Computed values

According to SevenNet-0 (machine-learned potential), Li2NbPO6 (R-3) has a softest optical mode frequency at q = 0 (negative if unstable) of 151.1 cm^-1.

At the PBEsol level, SrCa4CdSe6 (C2/m) (-3.6% biaxial strain in the (010) plane) shows a softest optical mode frequency at q = 0 (negative if unstable) of 47.89 cm^-1, an average electronic part of the relative permittivity of 6.474 and a mean long-wavelength refractive index of 2.544.

Experimentally, Nb2O5 (amorphous) has a thermal conductivity of 1 W/(m K) (film, 298 K, before heating, picosecond thermoreflectance). At the r2SCAN level, niobium pentoxide (Pmmn) shows a softest optical mode frequency at q = 0 (negative if unstable) of 39.32 cm^-1, a direction-averaged lattice contribution to the thermal conductivity at 300 K of 9.729 W/mK and a mean κ_lat of the monoisotopic crystal at T = 300 K of 9.735 W/mK.

According to rVV10, CaBi2S4 (R-3m) has a softest optical mode frequency at q = 0 (negative if unstable) of 30.89 cm^-1.

At the r2SCAN level, ordered Mg0.4Cd0.6S0.8Se0.2 (Imm2) (+0.75% biaxial strain in the (001) plane) shows a softest optical mode frequency at q = 0 (negative if unstable) of 41.94 cm^-1, an average electronic part of the relative permittivity of 4.839 and a mean long-wavelength refractive index of 2.200.

According to r2SCAN+D3(BJ), BiSb3P4S4 (P1) has a softest optical mode frequency at q = 0 (negative if unstable) of 33.62 cm^-1.

At the PBEsol level, CuZnIn (F-43m) shows a softest optical mode frequency at q = 0 (negative if unstable) of 131.0 cm^-1, an electron-phonon mass enhancement parameter λ of 0.365 and a mean free path l_e of conduction electrons at 300 K of 17.33 nm.

At the PET-OMAD-S (machine-learned potential) level, Cu2ZnGeTe3S (Cm) (+3.6% uniaxial strain along [010]) shows a softest optical mode frequency at q = 0 (negative if unstable) of 55.80 cm^-1.

According to HSE06, ordered Sn0.125Ge0.75Si0.125 (P3m1) has a softest optical mode frequency at q = 0 (negative if unstable) of 46.35 cm^-1.

At the HSE06 level, MgNi (P4/mmm) shows a softest optical mode frequency at q = 0 (negative if unstable) of 270.1 cm^-1.

At the PBEsol level, BaCuO4 (P-1) shows a softest optical mode frequency at q = 0 (negative if unstable) of 79.32 cm^-1.

At the MACE-MPA-0+D3(BJ) (machine-learned potential) level, lithium metagermanate (Cc) shows a softest optical mode frequency at q = 0 (negative if unstable) of 126.7 cm^-1.

According to SevenNet-l3i5 (machine-learned potential), GaSc4N5 (I4/m) has a softest optical mode frequency at q = 0 (negative if unstable) of 63.26 cm^-1.

According to r2SCAN, BaCa2Zn2 (Cmmm) has a softest optical mode frequency at q = 0 (negative if unstable) of 52.78 cm^-1.

According to PBEsol, Ti4N (Cmmm) has a softest optical mode frequency at q = 0 (negative if unstable) of 64.51 cm^-1.

At the PBEsol level, cubic titanium trialuminide (+1% biaxial strain in the (001) plane, other dimensions held) shows a softest optical mode frequency at q = 0 (negative if unstable) of 251.5 cm^-1.

At the SevenNet-0+D3(BJ) (machine-learned potential) level, ordered Sn0.75Ge0.25S0.5Se1.5 (P3m1) (+2.4% uniaxial strain along [1-100]) shows a softest optical mode frequency at q = 0 (negative if unstable) of 11.37 cm^-1.

According to PBEsol, Mg2Pt4Pd2B (I4/mmm) has a softest optical mode frequency at q = 0 (negative if unstable) of 59.79 cm^-1, a phonon-limited in-plane resistivity ρ_ab at 300 K of 15.38 μΩ-cm, an e-ph resistivity at 300 K (I ∥ c) of 16.94 μΩ-cm, an electron-phonon mass enhancement parameter λ of 0.172 and a mean free path l_e of conduction electrons at 300 K of 13.27 nm.

According to PBEsol, Sr2Bi2O7 (Imma) has a softest optical mode frequency at q = 0 (negative if unstable) of 40.83 cm^-1.

According to WC, SrMgZnAl (F-43m) (at 1.5 GPa) has a softest optical mode frequency at q = 0 (negative if unstable) of 113.5 cm^-1.

At the r2SCAN level, NbPt2Cu (Pmmm) shows a softest optical mode frequency at q = 0 (negative if unstable) of 100.4 cm^-1.

At the r2SCAN level, Li2CrO2 (P-3m1) (remark: not the ground state) shows a softest optical mode frequency at q = 0 (negative if unstable) of -130.8 cm^-1.

According to r2SCAN, Ag2CuNbTe4 (P-42m) has a softest optical mode frequency at q = 0 (negative if unstable) of 40.93 cm^-1, a direction-averaged lattice contribution to the thermal conductivity at 300 K of 2.983 W/mK, a basal-plane (⊥ c) lattice thermal conductivity at T = 300 K of 2.661 W/mK, a c-axis lattice thermal conductivity at 300 K of 3.626 W/mK and a mean κ_lat of the monoisotopic crystal at T = 300 K of 3.005 W/mK.

According to PBEsol, Ge2As2O (Cmc2_1) has a softest optical mode frequency at q = 0 (negative if unstable) of 56.30 cm^-1.

At the SOGGA level, wurtzite cadmium oxide (+2% uniaxial strain along [1-100]) shows a softest optical mode frequency at q = 0 (negative if unstable) of 55.17 cm^-1.

According to BEEF-vdW, B5N2P2As (I-4m2) (at 7.5 GPa) has a softest optical mode frequency at q = 0 (negative if unstable) of 171.0 cm^-1.

According to PBEsol, ordered ZrSi0.5Ge0.5O4 (I-4m2) (+2% biaxial strain in the (110) plane, other dimensions held) has a softest optical mode frequency at q = 0 (negative if unstable) of 142.9 cm^-1, an average electronic part of the relative permittivity of 4.419 and a mean long-wavelength refractive index of 2.102.

At the SevenNet-l3i5 (machine-learned potential) level, ScCdGaAl (Pmmm) shows a softest optical mode frequency at q = 0 (negative if unstable) of 82.60 cm^-1.

According to PBEsol, TaAs (I41md) (+1% uniaxial strain along [001]) has a softest optical mode frequency at q = 0 (negative if unstable) of 124.5 cm^-1.

According to LDA, ζ′-Au5Sn has a softest optical mode frequency at q = 0 (negative if unstable) of 51.68 cm^-1.

According to PBEsol, Hf2Ti2O (P4/mmm) (+2% uniaxial strain along [110]) has a softest optical mode frequency at q = 0 (negative if unstable) of 129.3 cm^-1.

According to PBEsol, Nb3Co2Cu (P-3m1) (-2% uniaxial strain along [11-20]) has a softest optical mode frequency at q = 0 (negative if unstable) of 110.0 cm^-1.